First-principles data

Calculations on rhombohedral Re2C (R3m, rhombohedral) with vdW-DF-cx yield a net magnetic moment μ of 0.0 Bohr magnetons per atom.
With r2SCAN meta-GGA, we obtain for tetragonal Tl2CdGeTe4 (I-42m, tetragonal) a net magnetic moment μ of 0.0 Bohr magnetons per atom.
Calculations on rhombohedral Y4ON3 (R-3m, rhombohedral) with r2SCAN meta-GGA yield a net magnetic moment μ of 0.0 Bohr magnetons per atom.
Calculations on GaZr4N3 (P63/mmc) with r2SCAN meta-GGA yield a ρ(300 K) for 8 nm × 8 nm wire (r2SCAN, SOC-corrected where applicable) of 67.8 μΩ-cm, a τ_Drude (300 K, r2SCAN, SOC-corrected where applicable) of 12.0 fs, a r2SCAN Ziman electron-phonon resistivity at 77 K, SOC-corrected where applicable of 4.98 μΩ-cm, a plasma frequency ω_p (r²SCAN, with any spin-orbit correction) of 2.90 eV, a relative increase in electron-phonon resistivity with temperature at 300 K in r²SCAN (spin-orbit correction included, if any) of 0.426 % per K and a ρ_max/ρ_min over directions (r2SCAN, SOC-corrected where applicable) of 1.03.